DFT results

sapphire (Al$_{2}$O$_{3}$), H–Zr defect pair (H$_{i}$–Zr$_{Al}$), charge -2, spin 1, about C3 symmetry, nucleus: Al with 6 O at 1.83 to 2.02 Å, 3.44 Å from the atom with the most spin, mean of 3 alike
functional: r2SCAN on HSE06 geometries
aluminum-27 nuclear quadrupole coupling eQV_zz/h: -7.48 MHz
net unpaired spin inside the atomic Voronoi polyhedron: 0.004 electrons

wurtzite AlN (P6$_{3}$mc), Ti–Be defect pair (Ti$_{Al}$–Be$_{Al}$), charge +1, spin 1/2, about Cs symmetry, nucleus: Al with 4 N at 1.89 to 1.90 Å, 2.84 Å from the atom with the most spin
functional: PBEsol on HSE06 geometries
aluminum-27 nuclear quadrupole coupling eQV_zz/h: 1.57 MHz
net unpaired spin inside the atomic Voronoi polyhedron: -0.002 electrons